First-principles data

* Cs₂HfCl₄Br₂ (space group C2/m, no. 12): DFT-r2SCAN calculated band gap 4.2 eV
* TiMo₂Al (space group F4̄3m, no. 216), Ni_Al, 1 out of 16: DFT-HSE06 density of states within about 0.4 eV of the Fermi level 0.638 states/eV per atom
* CdSiPAs (space group I2₁2₁2₁, no. 24): vdW-DF-C09 formation energy -0.1 eV/atom
* Ca₂HfZrSb₄ (space group P2/m, no. 10), neutral Zr_Hf, pure-element reservoirs, 32-atom supercell: DFT-HSE06 (remark: doubtful: it includes the strain energy of another functional's geometry) formation energy -0.3 eV
* (100) BaCuBiAs surface (space group P4/nmm, no. 129), 6.5 Å thick film: DFT (LDA) (remark: doubtful: it includes the strain energy of another functional's geometry) surface energy 0.8 J/m2
* Hf2ZrN (space group Pnna): PET-MAD-S 1.6 (machine-learned potential) volume 18 Å³/atom
* Zr₅Sn₃C (space group P6₃/mcm, no. 193), Pb_Sn, 1 out of 12: DFT (LDA) (remark: doubtful: it includes the strain energy of another functional's geometry) substitution energy 0.8 eV
* BaMg₂Bi₂ (space group I4/mmm, no. 139): DFT-PBEsol elastic constant C44 10.36 GPa, Poisson's ratio (Hill average) 0.303, longitudinal speed of sound in a polycrystal 2.942 km/s, transverse speed of sound in a polycrystal 1.565 km/s, elastic Debye temperature 164.9 K
* RhSn₄ (space group P4/nbm, no. 125): DFT-PBEsol formation energy -0.3 eV/atom
* (100) CASN surface (space group P2₁, no. 4), 4.9 Å thick film: r²SCAN+D3(BJ) surface energy 1.8 J/m2
* Ta2Mo2CN (space group P-3m1), (11-20) surface, 9.3 Å film: DFT-HSE06 work function 3.7 eV
* K2RuCl4Br2 (space group I4/mmm): PET-OMat-S (machine-learned potential) formation energy -1.3 eV/atom